First-principles data

Compound  Symmetry  Case  Theory  Remark  Result  experiment
Mn$_{2}$WMgB$_{4}$  Pmmm  -  OFR2  -  density of states N(E) averaged over approximately E$_{F}$ ± 0.2 eV 0.504 states/eV per atom  -
InFeHf$_{2}$  P4/mmm  -  DFT (LDA)  doubtful: it relaxed to a cell whose proportions differ from the given one's by over 8%  density of states N(E) averaged over approximately E$_{F}$ ± 0.2 eV 0.965 states/eV per atom; Fermi velocity averaged over the Fermi surface 2.238 10⁵ m/s; highest spin magnetic moment among all atomic sites 0.000 Bohr magnetons  -
In$_{3}$PtPd$_{2}$Zr$_{3}$  P-62m  -  DFT-PBEsol  -  density of states N(E) averaged over approximately E$_{F}$ ± 0.2 eV 0.471 states/eV per atom; shear modulus (VRH average) 52.59 GPa; E$_{Hill}$ 140.4 GPa; C$_{11}$ 227.7 GPa; C$_{12}$ 99.90 GPa; C$_{13}$ 125.8 GPa  -
ZrSc$_{2}$Hg  P4/mmm  -  DFT-PBEsol  -  density of states N(E) averaged over approximately E$_{F}$ ± 0.2 eV 0.993 states/eV per atom; Fermi velocity averaged over the Fermi surface 2.579 10⁵ m/s  -
NiPdSi  P4/nmm  -  DFT-PBEsol  -  density of states N(E) averaged over approximately E$_{F}$ ± 0.2 eV 0.136 states/eV per atom; shear modulus (VRH average) 77.49 GPa; E$_{Hill}$ 206.9 GPa; C$_{11}$ 263.0 GPa; C$_{12}$ 187.2 GPa; C$_{13}$ 154.8 GPa  -
AgIr$_{2}$LiO$_{6}$  R3  uniaxially strained by -1% along [11-20]  DFT-PBEsol  -  density of states N(E) averaged over approximately E$_{F}$ ± 0.2 eV 0.617 states/eV per atom; energy difference ΔE with respect to the unstrained lattice 0.460 meV/atom; tension-positive uniaxial stress -1.338 GPa  -
PtPdSi$_{2}$  P4mm  uniaxially strained by +0.5% along [100]  hybrid DFT (HSE06)  -  density of states N(E) averaged over approximately E$_{F}$ ± 0.2 eV 0.131 states/eV per atom; energy difference ΔE with respect to the unstrained lattice 0.022 meV/atom; tension-positive uniaxial stress 0.215 GPa  -
Al$_{5}$AuMoTa  Pmm2  -  DFT (r2SCAN)  -  density of states N(E) averaged over approximately E$_{F}$ ± 0.2 eV 0.283 states/eV per atom; shear modulus (VRH average) 95.98 GPa; E$_{Hill}$ 238.4 GPa; Hill-averaged Poisson ratio 0.242; longitudinal wave speed c$_{L}$ in a polycrystal 5.885 km s⁻¹; shear sound speed (polycrystalline) 3.434 km s⁻¹  -
β-Cr$_{2}$N  P-31m  uniaxially strained by -1.6% along [0001]  DFT-PBEsol  -  density of states N(E) averaged over approximately E$_{F}$ ± 0.2 eV 0.998 states/eV per atom; energy difference ΔE with respect to the unstrained lattice 1.897 meV/atom; tension-positive uniaxial stress -4.208 GPa  -
LaFe2Zn2C  P4/mmm  -  HSE12  -  density of states N(E) averaged over approximately E$_{F}$ ± 0.2 eV 0.322 states/eV per atom; spin polarisation of the electronic states near the Fermi level 15.88 %; highest spin magnetic moment among all atomic sites 3.025 Bohr magnetons  -
ordered Hf$_{0.5}$Ti$_{0.5}$MoN  Pm  sheared by +6.75% between the [001] and [010] axes  DFT (LDA)  -  density of states N(E) averaged over approximately E$_{F}$ ± 0.2 eV 0.451 states/eV per atom; energy difference ΔE with respect to the unstrained lattice 29.79 meV/atom; τ 11.35 GPa  -
AlIr$_{2}$Ca$_{2}$  Immm  -  DFT (r2SCAN)  -  density of states N(E) averaged over approximately E$_{F}$ ± 0.2 eV 0.391 states/eV per atom  -
Zn$_{2}$GeVP$_{4}$  I-4  -  DFT-PBEsol  -  density of states N(E) averaged over approximately E$_{F}$ ± 0.2 eV 0.298 states/eV per atom; spin polarisation of the electronic states near the Fermi level 75.91 %; highest spin magnetic moment among all atomic sites 0.855 Bohr magnetons  -
CuNa$_{2}$SbS$_{4}$  Amm2  -  vdW-DF2  -  density of states N(E) averaged over approximately E$_{F}$ ± 0.2 eV 0.694 states/eV per atom  -
Fe$_{2}$Ni$_{5}$Mn  I4/mmm  (001) plane strained biaxially by -2%  DFT-PBEsol  -  density of states N(E) averaged over approximately E$_{F}$ ± 0.2 eV 0.916 states/eV per atom; spin polarisation of the electronic states near the Fermi level -9.79 %; highest spin magnetic moment among all atomic sites 3.094 Bohr magnetons; mean in-plane stress (negative in compression) -5.811 GPa  -
USb  P6$_{3}$/mmc  hexagonal wurtzite as starting point  PBEsol+SOC  -  density of states N(E) averaged over approximately E$_{F}$ ± 0.2 eV 3.714 states/eV per atom; highest spin magnetic moment among all atomic sites 2.237 Bohr magnetons; maximum absolute local orbital moment 3.745 Bohr magnetons; energy relative to the rock-salt phase 518.9 meV/atom  USb (Fm-3m): ordered moment = 2.82 μB (for U, antiferromagnetic)